Calculated properties

formula & symmetry & theory & result \\
\hline
C₁₃H₁₅NO₃ & Cc, no. 9 & r2SCAN+rVV10 & electron density of states mass 15 m_e; effective density of conduction states at 300 K 1.5e+21 per cm³; distance to the next conduction band 0.00 eV; hole mass 34 m_e; hole density of states mass 14 m_e; effective density of valence states at 300 K 1.3e+21 per cm³ \\
Na₂(BF₄)F & I4₁/amd, no. 141 & r²SCAN & electron density of states mass 0.65 m_e; effective density of conduction states at 300 K 1.3e+19 per cm³; distance to the next conduction band 2.95 eV; hole density of states mass 48 m_e; effective density of valence states at 300 K 8.4e+21 per cm³; distance to the next valence band 0.00 eV \\
Li₂Ti₆O₁₃ & C2/m, no. 12 & r²SCAN & electron density of states mass 18 m_e; effective density of conduction states at 300 K 1.9e+21 per cm³; distance to the next conduction band 0.04 eV; hole mass 11 m_e; hole density of states mass 16 m_e; effective density of valence states at 300 K 1.6e+21 per cm³ \\
Rb2ZrMo3O12 & C2/c & r²SCAN & electron density of states mass 3.3 m_e; effective density of conduction states at 300 K 1.5e+20 per cm³; distance to the next conduction band 0.07 eV; hole mass 22 m_e; hole density of states mass 13 m_e; effective density of valence states at 300 K 1.1e+21 per cm³ \\
OsSbS & P2₁/c, no. 14 & r²SCAN & electron density of states mass 4.1 m_e; effective density of conduction states at 300 K 2.1e+20 per cm³; distance to the next conduction band 0.00 eV; hole mass 0.92 m_e; hole density of states mass 2.1 m_e; effective density of valence states at 300 K 7.4e+19 per cm³ \\
C₇H₇N₅O₂S & P1̄, no. 2 & r2SCAN+rVV10 & electron density of states mass 8.4 m_e; effective density of conduction states at 300 K 6.1e+20 per cm³; distance to the next conduction band 0.01 eV; hole mass 4.2 m_e; hole density of states mass 4.6 m_e; effective density of valence states at 300 K 2.5e+20 per cm³ \\
NaLiNpBr₆ & P3̄1c, no. 163 & r2SCAN+rVV10 & electron density of states mass 22 m_e; effective density of conduction states at 300 K 2.5e+21 per cm³; distance to the next conduction band of its spin 0.00 eV; hole mass 28 m_e; hole density of states mass 11 m_e; effective density of valence states at 300 K 9.4e+20 per cm³ \\
SrHgAl₂Br₈ & R3̄, no. 148 & r2SCAN+rVV10 & electron density of states mass 0.63 m_e; effective density of conduction states at 300 K 1.3e+19 per cm³; distance to the next conduction band 0.70 eV; hole mass 9.1 m_e; hole density of states mass 14 m_e; effective density of valence states at 300 K 1.3e+21 per cm³ \\
BaZn₂H₆ & C2/m, no. 12 & r²SCAN & electron density of states mass 0.41 m_e; effective density of conduction states at 300 K 6.7e+18 per cm³; distance to the next conduction band 1.57 eV; hole mass 0.80 m_e; hole density of states mass 1.6 m_e; effective density of valence states at 300 K 5.1e+19 per cm³ \\
C₃₀H₃₀N₄O₈ & P1̄, no. 2 & r2SCAN+rVV10 & electron density of states mass 4.0 m_e; effective density of conduction states at 300 K 2e+20 per cm³; distance to the next conduction band 0.22 eV; hole density of states mass 15 m_e; effective density of valence states at 300 K 1.4e+21 per cm³; distance to the next valence band 1.29 eV \\
LiGdP₄O₁₂ & C2/c, no. 15 & r²SCAN & electron density of states mass 47 m_e; effective density of conduction states at 300 K 8e+21 per cm³; distance to the next conduction band of its spin 0.00 eV; distance to the conduction bottom of the other spin 1.56 eV; hole mass 23 m_e; hole density of states mass 11 m_e \\
RbTl₂CrCl₆ & P2₁/c, no. 14 & r2SCAN+U+rVV10 & electron density of states mass 2.2 m_e; effective density of conduction states at 300 K 8.1e+19 per cm³; distance to the next conduction band of its spin 0.00 eV; distance to the conduction bottom of the other spin 1.18 eV; hole mass 4.6 m_e; hole density of states mass 5.7 m_e \\
BaAl₄Te₇ & Pmn2₁, no. 31 & r2SCAN+rVV10 & electron density of states mass 0.69 m_e; effective density of conduction states at 300 K 1.4e+19 per cm³; distance to the next conduction band 0.50 eV; hole mass 1.4 m_e; hole density of states mass 3.3 m_e; effective density of valence states at 300 K 1.5e+20 per cm³ \\
RbCaErBr6 & P-31c & r2SCAN+rVV10 & electron density of states mass 9.0 m_e; effective density of conduction states at 300 K 6.7e+20 per cm³; distance to the next conduction band 0.00 eV; hole mass 4.7 m_e; hole density of states mass 10 m_e; effective density of valence states at 300 K 8e+20 per cm³ \\
LaGa₂Br₅ & C2/c, no. 15 & r2SCAN+rVV10 & electron density of states mass 1.5 m_e; effective density of conduction states at 300 K 4.5e+19 per cm³; distance to the next conduction band 0.09 eV; hole mass 1.2 m_e; hole density of states mass 2.7 m_e; effective density of valence states at 300 K 1.1e+20 per cm³ \\
BaSnF₄ & P4/nmm, no. 129 & r2SCAN+rVV10 & electron density of states mass 1.9 m_e; effective density of conduction states at 300 K 6.6e+19 per cm³; distance to the next conduction band 0.00 eV; hole mass 2.5 m_e; hole density of states mass 9.2 m_e; effective density of valence states at 300 K 7.1e+20 per cm³ \\
Mg₄Mn₅Te₃O₁₈ & C2/c, no. 15 & r2SCAN+U & electron density of states mass 0.39 m_e; effective density of conduction states at 300 K 6.2e+18 per cm³; distance to the next conduction band of its spin 1.18 eV; hole mass 40 m_e; hole density of states mass 18 m_e; effective density of valence states at 300 K 1.9e+21 per cm³ \\
Ba₄LaRu₃O₁₂ & C2/m, no. 12 & r²SCAN & electron density of states mass 4.7 m_e; effective density of conduction states at 300 K 2.6e+20 per cm³; distance to the next conduction band of its spin 0.04 eV; hole mass 13 m_e; hole density of states mass 10 m_e; effective density of valence states at 300 K 8.1e+20 per cm³ \\
In4As3P & P-43m & r2SCAN+rVV10 & electron density of states mass 0.028 m_e; effective density of conduction states at 300 K 1.2e+17 per cm³; distance to the next conduction band 1.28 eV; hole mass 0.44 m_e; hole density of states mass 1.4 m_e; effective density of valence states at 300 K 4e+19 per cm³ \\
Na₃LiTh₂S₆ & C2/m, no. 12 & r²SCAN & electron density of states mass 1.5 m_e; effective density of conduction states at 300 K 4.8e+19 per cm³; distance to the next conduction band 0.24 eV; hole mass 3.5 m_e; hole density of states mass 11 m_e; effective density of valence states at 300 K 9.5e+20 per cm³ \\
Sr₂Ir(OH)₈ & P2₁/c, no. 14 & r²SCAN & electron density of states mass 9.4 m_e; effective density of conduction states at 300 K 7.2e+20 per cm³; distance to the next conduction band of its spin 0.00 eV; distance to the conduction bottom of the other spin 2.62 eV; hole mass 14 m_e; hole density of states mass 13 m_e \\
Rb3LiCr2Br9 & P-3m1 & r2SCAN+U+rVV10 & electron density of states mass 0.51 m_e; effective density of conduction states at 300 K 9e+18 per cm³; distance to the next conduction band of its spin 0.22 eV; distance to the conduction bottom of the other spin 2.38 eV; hole mass 1.9 m_e; hole density of states mass 2.5 m_e \\
GdVO₄ & P4/nbm, no. 125 & r²SCAN & electron density of states mass 1.4 m_e; effective density of conduction states at 300 K 4.3e+19 per cm³; distance to the next conduction band of its spin 0.18 eV; hole mass 3.8 m_e; hole density of states mass 8.6 m_e; effective density of valence states at 300 K 6.3e+20 per cm³ \\
Cs₂MgTe₂ & Ibam, no. 72 & r2SCAN+rVV10 & electron density of states mass 0.26 m_e; effective density of conduction states at 300 K 3.3e+18 per cm³; distance to the next conduction band 0.63 eV; hole mass 1.4 m_e; hole density of states mass 1.4 m_e; effective density of valence states at 300 K 4.2e+19 per cm³ \\